Simulation summary

Ni4GaAl3 in P4/mmm; r²SCAN; Al 3p orbital occupancy per atom: 2.4; aluminum 3p band centre (filled states only, Fermi level at zero): -4.61 eV
EuTiO3 in I4/mcm; r²SCAN; Eu 5d orbital occupancy per atom: 0.9; europium 5d band centre (filled states only, Fermi level at zero): -5.50 eV; Eu 4f orbital occupancy per atom: 6.8; europium 4f band centre (filled states only, Fermi level at zero): -0.22 eV; Ti 3d orbital occupancy per atom: 2.0; titanium 3d band centre (filled states only, Fermi level at zero): -5.78 eV
YBiTeO6 in P-31c; r²SCAN; Te 5s orbital occupancy per atom: 0.7; centroid of the occupied Te 5s PDOS (E_VBM = 0): -9.71 eV; Te 5p orbital occupancy per atom: 1.2; centroid of the occupied Te 5p PDOS (E_VBM = 0): -5.71 eV; O 2p orbital occupancy per atom: 5.0; centroid of the occupied O 2p PDOS (E_VBM = 0): -2.77 eV
Sr3Ga2HfO8 in P-3m1; r²SCAN; Ga 4s orbital occupancy per atom: 0.5; centroid of the occupied Ga 4s PDOS (E_VBM = 0): -5.46 eV; Ga 4p orbital occupancy per atom: 0.8; centroid of the occupied Ga 4p PDOS (E_VBM = 0): -3.04 eV; Hf 5d orbital occupancy per atom: 1.8; centroid of the occupied Hf 5d PDOS (E_VBM = 0): -3.34 eV
Rh2SiBi in Pmc21; r²SCAN; Bi 6p orbital occupancy per atom: 3.0; bismuth 6p band centre (filled states only, Fermi level at zero): -3.82 eV
Sc2MgNb in P4/mmm; r²SCAN; Sc 3d orbital occupancy per atom: 1.9; scandium 3d band centre (filled states only, Fermi level at zero): -1.18 eV; Nb 4d orbital occupancy per atom: 4.4; niobium 4d band centre (filled states only, Fermi level at zero): -1.46 eV
La3Pd4Zn7 in C2/m; r²SCAN; Zn 3d orbital occupancy per atom: 10; zinc 3d band centre (filled states only, Fermi level at zero): -7.38 eV
Ag5Sc2Cl12 in C2/m; r²SCAN+rVV10; Ag 4d orbital occupancy per atom: 9.8; silver 4d band centre (filled states only, Fermi level at zero): -2.63 eV; Sc 3d orbital occupancy per atom: 1.5; Cl 3p orbital occupancy per atom: 5.5; chlorine 3p band centre (filled states only, Fermi level at zero): -3.32 eV
TiP2S6 in Fdd2; r²SCAN+rVV10; Ti 3d orbital occupancy per atom: 2.6; centroid of the occupied Ti 3d PDOS (E_VBM = 0): -2.48 eV; P 3p orbital occupancy per atom: 2.9; S 3p orbital occupancy per atom: 4.5; centroid of the occupied S 3p PDOS (E_VBM = 0): -2.32 eV
LaNi3Al9 in R32; r²SCAN; Al 3p orbital occupancy per atom: 2.2; aluminum 3p band centre (filled states only, Fermi level at zero): -3.47 eV
CaIrInSn in Cmc21; r²SCAN; Sn 5s orbital occupancy per atom: 1.4; tin 5s band centre (filled states only, Fermi level at zero): -7.71 eV; Sn 5p orbital occupancy per atom: 2.9; tin 5p band centre (filled states only, Fermi level at zero): -3.20 eV
Y6Rh2Ag in Immm; r²SCAN; Y 4d orbital occupancy per atom: 2.0; yttrium 4d band centre (filled states only, Fermi level at zero): -1.58 eV; Rh 4d orbital occupancy per atom: 8.4; rhodium 4d band centre (filled states only, Fermi level at zero): -2.66 eV; Ag 4d orbital occupancy per atom: 9.7; silver 4d band centre (filled states only, Fermi level at zero): -4.93 eV
SrAg5Al2 in Immm; r²SCAN; Ag 4d orbital occupancy per atom: 9.8; silver 4d band centre (filled states only, Fermi level at zero): -5.10 eV; Al 3p orbital occupancy per atom: 2.7; aluminum 3p band centre (filled states only, Fermi level at zero): -2.55 eV
HgZnP2O7 in C2; r²SCAN; Hg 5d orbital occupancy per atom: 9.9; centroid of the occupied Hg 5d PDOS (E_VBM = 0): -4.79 eV; Zn 3d orbital occupancy per atom: 10; centroid of the occupied Zn 3d PDOS (E_VBM = 0): -4.14 eV; P 3p orbital occupancy per atom: 1.1; centroid of the occupied P 3p PDOS (E_VBM = 0): -5.82 eV
C7H6AgF3N2O2 in P-1; r²SCAN+rVV10; Ag 4d orbital occupancy per atom: 9.9; centroid of the occupied Ag 4d PDOS (E_VBM = 0): -1.94 eV; C 2p orbital occupancy per atom: 2.4; centroid of the occupied C 2p PDOS (E_VBM = 0): -6.08 eV; O 2p orbital occupancy per atom: 4.7; centroid of the occupied O 2p PDOS (E_VBM = 0): -4.11 eV
Ba4As2IBr in P2/m; r²SCAN+rVV10; I 5p orbital occupancy per atom: 5.7; centroid of the occupied I 5p PDOS (E_VBM = 0): -3.73 eV; Br 4p orbital occupancy per atom: 5.8; centroid of the occupied Br 4p PDOS (E_VBM = 0): -4.03 eV